Relaxed structures from a DFT study of Ag on Zn's site next to Li on Zn's site in ZnO (P63mc)

They can include metastable forms, forms that only their symmetry keeps from distorting, and reference structures, such as a clean host or a free molecule. Many lattices were held, and may come from another functional. Learned potentials proposed many of the starting structures, and made any amorphous part.

A supercell with the defect (1 Ag, 1 Li, 70 O and 68 Zn atoms, charge -1, net moment 1 μB), relaxed in HSE06:
140
Lattice="0 11.2078 -5.2115 8.0885 -8.4059 -5.2115 -8.0885 -8.4059 -5.2115" pbc="T T T"
O -0.003 -9.343 -13.656
O -0.01 -3.731 -13.65
Zn -0.014 -7.488 -13.015
Zn -1.616 -4.689 -13.021
Zn 1.612 -4.649 -13.011
Zn -3.229 -1.916 -13.02
Zn -0.011 -1.861 -13.029
Zn 3.236 -1.861 -13.031
O -0.004 -13.063 -11.053
O -1.632 -10.273 -11.056
O 1.607 -10.272 -11.051
O 3.236 -7.461 -11.07
O -3.255 -1.851 -11.077
O -0.013 -1.854 -11.053
O 3.236 -1.861 -11.051
O 1.625 0.934 -11.06
O 4.846 0.933 -11.06
O -3.246 -7.487 -11.04
O -0.02 -7.475 -11.037
O -1.636 -4.674 -11.045
O 1.608 -4.655 -11.033
O -1.607 0.943 -11.034
O -4.852 1.071 -10.784
Zn 1.614 -6.544 -10.454
Zn -0.021 -14.925 -10.422
Zn -1.632 -12.139 -10.433
Zn 1.616 -12.135 -10.43
Zn -0.012 -9.349 -10.423
Zn -1.639 -6.538 -10.409
Zn -3.258 -3.684 -10.438
Zn -0.027 -3.723 -10.436
Zn 3.235 -3.728 -10.427
Zn -1.675 -0.94 -10.432
Zn 1.607 -0.933 -10.433
Zn 4.865 -0.933 -10.432
Zn -6.528 1.918 -10.363
Zn -3.176 1.918 -10.36
Zn 0.013 1.865 -10.419
Zn 3.236 1.869 -10.423
Zn 6.458 1.865 -10.42
Li -4.852 -0.969 -10.335
O -1.625 -12.15 -8.457
O 3.235 -9.343 -8.469
O 1.613 -6.555 -8.47
O 4.857 -6.555 -8.47
O -0.013 -3.731 -8.46
O 6.484 -3.73 -8.459
O 1.616 -0.937 -8.456
O 4.854 -0.937 -8.456
O 1.609 4.624 -8.464
O 4.862 4.623 -8.464
O 1.615 -12.146 -8.446
O -3.172 -9.33 -8.431
O 0.011 -9.348 -8.444
O -4.853 -6.541 -8.428
O -1.623 -6.535 -8.433
O -6.467 -3.734 -8.45
O -3.239 -3.734 -8.45
O 3.235 -3.74 -8.448
O -4.853 -0.933 -8.415
O -1.614 -0.937 -8.445
O -6.502 1.891 -8.384
O -3.203 1.891 -8.382
O 0.01 1.854 -8.441
O 3.236 1.852 -8.447
O 6.461 1.853 -8.441
O -4.853 4.675 -8.434
O -1.607 4.676 -8.438
Zn 1.599 -4.684 -7.873
Zn 4.872 -4.684 -7.873
Zn -4.853 0.918 -7.875
Zn -1.605 -10.287 -7.803
Zn 1.627 -10.274 -7.83
Zn 4.844 -10.274 -7.829
Zn -3.243 -7.495 -7.8
Zn -0.007 -7.479 -7.827
Zn 3.235 -7.476 -7.842
Zn -4.853 -4.667 -7.823
Zn -1.629 -4.664 -7.823
Zn -6.447 -1.853 -7.84
Zn -3.259 -1.853 -7.839
Zn -0.002 -1.868 -7.822
Zn 3.235 -1.863 -7.836
Zn 6.473 -1.867 -7.821
Zn -1.602 0.918 -7.803
Zn 1.623 0.922 -7.804
Zn 4.848 0.921 -7.803
Zn -0.001 3.718 -7.809
Zn 3.235 3.723 -7.818
Zn -3.229 3.758 -7.799
Zn -1.606 6.546 -7.817
Zn 1.612 6.491 -7.809
Ag -4.849 -10.617 -7.539
O 3.235 -7.478 -5.86
O 1.587 -4.695 -5.904
O 4.883 -4.696 -5.904
O 3.235 -1.874 -5.863
O 1.639 6.555 -5.865
O 0.001 -7.479 -5.845
O 6.47 -7.479 -5.845
O -6.487 -7.437 -5.82
O -3.219 -7.438 -5.819
O -4.853 -4.663 -5.837
O -1.614 -4.658 -5.841
O -3.225 -1.867 -5.839
O 0.014 -1.868 -5.846
O -1.597 0.93 -5.824
O 1.628 0.92 -5.83
O 0.018 3.733 -5.834
O 3.236 3.726 -5.841
O -3.226 3.751 -5.821
O -1.604 6.552 -5.841
O -0.01 9.349 -5.822
Zn 3.235 -3.769 -5.356
Zn -4.853 -0.926 -5.251
Zn -4.853 -6.533 -5.208
Zn -1.597 -6.519 -5.21
Zn 1.621 -6.54 -5.224
Zn 4.85 -6.54 -5.225
Zn -3.233 -3.729 -5.218
Zn 0.013 -3.733 -5.222
Zn 1.636 -0.951 -5.169
Zn 4.833 -0.952 -5.169
Zn -1.605 -0.943 -5.211
Zn -3.232 1.862 -5.243
Zn 0.021 1.868 -5.197
Zn 3.235 1.87 -5.196
Zn -1.591 4.683 -5.223
Zn 1.64 4.723 -5.226
Zn 0.058 7.466 -5.22
O 3.236 -3.981 -3.441
O -3.233 -3.74 -3.234
O 0.008 -3.744 -3.246
O -1.63 -0.942 -3.232
O 1.551 -0.921 -3.223
O 0.004 1.873 -3.221
Zn -0.011 -1.879 -2.593
Zn -1.61 0.927 -2.616
Zn 1.624 0.911 -2.59
Zn 0.011 3.742 -2.611
